{"formula": "Ni0.75Fe2.25Ge", "sg": "Pm-3m, no. 221", "case": "chemically disordered alloy", "xc": "r2SCAN", "formation energy per atom [eV per atom]": -0.08}
{"formula": "Nb0.222V0.778Si2", "sg": "P6_222, no. 180", "case": "chemically disordered alloy", "xc": "r2SCAN", "formation energy per atom [eV per atom]": -0.46}
{"formula": "CaMn0.25Ti0.75O3", "sg": "Pnma", "case": "random alloy", "xc": "r²SCAN+U", "formation energy per atom [eV per atom]": -3.23}
{"formula": "tetragonal AsEuPt", "sg": "I4_1md, no. 109", "xc": "r2SCAN", "formation energy per atom [eV per atom]": -1.24}
{"formula": "triclinic Br2PtTe", "sg": "P-1, no. 2", "xc": "r²SCAN+rVV10", "formation energy per atom [eV per atom]": -0.40}
{"formula": "LaTaO4", "sg": "Cmc21", "xc": "r2SCAN", "formation energy per atom [eV per atom]": -3.52}
{"formula": "brownmillerite-type In2O5Sr2", "xc": "r2SCAN", "formation energy per atom [eV per atom]": -2.36}
{"formula": "Al0.254Pt0.746", "sg": "Fm-3m, no. 225", "case": "chemically disordered alloy", "xc": "r2SCAN", "formation energy per atom [eV per atom]": -0.61}
{"formula": "Ba2LaRu0.5Bi0.5O6", "sg": "P-1", "case": "random alloy", "xc": "r2SCAN", "formation energy per atom [eV per atom]": -2.62}
{"formula": "monoclinic S4TaZr", "sg": "C2/m, no. 12", "xc": "r²SCAN+rVV10", "formation energy per atom [eV per atom]": -1.46}
{"formula": "Zr0.9Hf0.1O2", "sg": "P2_1/c, no. 14", "case": "chemically disordered alloy", "xc": "r2SCAN", "formation energy per atom [eV per atom]": -3.75}
{"formula": "rhombohedral BaCuGaSr", "sg": "R3m, no. 160", "xc": "r²SCAN+rVV10", "formation energy per atom [eV per atom]": -0.24}